Computed values

formula, space group, theory, result
URu6P4, #187, r2SCAN, local magnetic moment on U 1.78 Bohr magnetons
Mn2Ni9Ir, #123, r2SCAN, local magnetic moment on Mn 3.62 Bohr magnetons; local magnetic moment on Ir 0.94 Bohr magnetons
MnIn2VCl6, #2, r2SCAN+U, local magnetic moment on Mn 4.48 Bohr magnetons; local magnetic moment on V 2.54 Bohr magnetons
Y3MnGa12, #123, r2SCAN, local magnetic moment on Mn 3.82 Bohr magnetons